Computed values

[DFT (r2SCAN)] (1 1 0)-oriented Ti5Mo3 surface in P4/mmm, No. 123, 11.2 Å thick film: E_vac − EF = 4.54 eV
[DFT (PBEsol)] MnSbTe, neutral V_Sb defect in a sheet, supercell size: 36 atoms: thickness d from the bottommost to the topmost atom = 3.749 Å, average outward breathing displacement of the defect's nearest neighbours = 0.126 Å, maximum host-atom displacement = 0.129 Å
[PBEsol+D3(BJ)] (1 1 0)-oriented GaAlNAs surface in Pmn21, No. 31, 12.6 Å thick film: E_vac − E_VBM = 5.41 eV
[MACE-MPA-0 (machine-learned potential)] BiSbIn2O6 in R3: V/N = 15.4 A^3/atom
[hybrid DFT (HSE06)] Rb3AuSn4 in Pmmn, (100) surface, 14.1 Å film: calculated band gap = 0.88 eV
[hybrid DFT (HSE06)] (11-20)-oriented Ti6NO2 surface in P-31m, No. 162, 7.7 Å thick film: E_vac − EF = 3.60 eV
[hybrid DFT (HSE06)] ZnSn2Bi in R3m, No. 160: calculated band gap = 0.00 eV
[r2SCAN+D3(BJ)-ATM] (1 1 0)-oriented Sr2MgBi2 surface in Cmc21, No. 36, 14.1 Å thick film: surface energy per unit area = 0.87 J m-2
[DFT (r2SCAN)] (0 1 0)-oriented SrSb2 surface in P21/m, No. 11, 6.5 Å thick film (remark: doubtful): density of electronic states g(E) within roughly 0.2 eV on either side of the Fermi level = 0.286 states/eV per atom
[rev-vdW-DF2] Lu2SnCl2 in P-3m1: density of electronic states g(E) within roughly 0.2 eV on either side of the Fermi level = 0.250 states/eV per atom
[SOGGA] La4Pt3Zn in Pmm2, No. 25, neutral V_La defect (next to 3 Pt and 4 Zn), supercell size: 32 atoms: density of electronic states g(E) within roughly 0.4 eV on either side of the Fermi level = 0.801 states/eV per atom
[MACE-MPA-0 (machine-learned potential)] Co2NiCu5 in Pmm2, No. 25, neutral Cu_Ni defect, 32 atoms per supercell, pure elements as reference: formation enthalpy = -0.05 eV
[hybrid DFT (HSE06)] (1 0 0)-oriented SrAg2Al2 surface in I4/mmm, No. 139, 8.7 Å thick film: E_vac − EF = 3.44 eV
[SevenNet-0 (machine-learned potential)] TiTaZnC in R3m: polycrystalline shear modulus in the Voigt-Reuss-Hill approximation = 54.79 GPa, aggregate Young's modulus Y (VRH) = 143.9 GPa, second-order elastic constant C11 = 229.9 GPa, second-order elastic constant C12 = 99.07 GPa, second-order elastic constant C13 = 86.88 GPa, second-order elastic constant C33 = 168.5 GPa
[DFT (r2SCAN)] BaYCuS3 in Cmcm, No. 63, Pb_Cu defect, 1 of 6 replaced: cell parameter a = 4.100 Å, cell length b = 13.65 Å, length of lattice vector c = 10.26 Å, doped-site bond distance d_avg, averaged over the 4 nearest neighbours = 2.714 Å, change in cell volume per atom = 3.314 %
[vdW-DF2] YAu2Al3 in P6/mmm, No. 191: density of electronic states g(E) within roughly 0.4 eV on either side of the Fermi level = 0.285 states/eV per atom